Simulation summary

At the r2SCAN+rVV10 level, HgPtBr$_5$ (space group #15) shows a Fermi-level density of states of 0.063 per eV per atom.
At the DFT (r2SCAN) level, YPt$_2$GaAl (space group #119) shows an E$_{form}$ of -1.11 eV atom⁻¹.